Simulation summary

When a vacancy of O next to interstitial H in ZrSiO4 [I41/amd] (charge 0, spin 1/2, about Cs symmetry, nucleus: O with 1 Si at 1.63 Å and 2 Zr at 2.09 to 2.27 Å, 5.83 Å from the atom with the most spin) is calculated with DD-PBE0 on HSE06 geometries (remark: this charge is never the stable one), the Fermi contact hyperfine coupling a_iso of ¹⁷O is -9.69 MHz, the axial component of the ¹⁷O hyperfine tensor, (A∥ − A_iso)/2 is -0.62 MHz, the ¹⁷O nuclear quadrupole coupling e²Qq/h is -2.98 MHz and the net unpaired spin inside the atomic Voronoi polyhedron is 0.007 electrons.